Calculated properties

[MACE-MPA-0 (machine-learned potential)] tungsten mononitride (P63mc, hexagonal), (10-10) surface, 7.5 Å film: surface energy = 1.59 J/m²
[GGA-PBE] MnP-type nickel monosilicide, (100) surface, 7.7 Å film (remark: doubtful: it includes the strain energy of another functional's geometry): surface energy = 2.13 J/m²
[r²SCAN] SiGe2N4 (P21/m), (010) surface, 7.6 Å film (remark: doubtful: it includes the strain energy of another functional's geometry): surface energy = 2.49 J/m²
[DFT-LDA] Ni3 Sn4 (C2/m, monoclinic), (110) surface, 3.8 Å film (remark: doubtful: it includes the strain energy of another functional's geometry): surface energy = 1.36 J/m²
[GGA-PBEsol] Cr2SbTe (P-6m2), (11-20) surface, 6.0 Å film: surface energy = 1.04 J/m²
[MACE-MPA-0 (machine-learned potential)] ZrGe (Pnma), (100) surface, 7.0 Å film: surface energy = 1.90 J/m²
[PBE+D3(BJ)-ATM] moncheite (platinum ditelluride), (10-10) surface, 10.5 Å film: surface energy = 0.81 J/m²
[GGA-PBEsol] NbMn (Cmmm), (010) surface, 13.4 Å film: surface energy = 2.25 J/m²
[DFT-LDA] vanadium(IV) oxide(R), (100) surface, 11.3 Å film (remark: doubtful: it includes the strain energy of another functional's geometry): surface energy = 1.14 J/m²
[GGA-PBEsol] B19 TiPt (Pmma, orthorhombic), (100) surface, 6.9 Å film (remark: doubtful: it includes the strain energy of another functional's geometry): surface energy = 2.15 J/m²
[WC] Ti2CuAl (Pmmm), (110) surface, 9.2 Å film (remark: doubtful: it includes the strain energy of another functional's geometry): surface energy = 1.89 J/m²
[MACE-MPA-0 (machine-learned potential)] Al2 O7 Si2 (C2/c, monoclinic), (001) surface, 4.4 Å film: surface energy = 1.40 J/m²